compound; symmetry; theory; calculated band gap [eV]
LaScS3; Pnma; hybrid DFT (HSE06); 2.79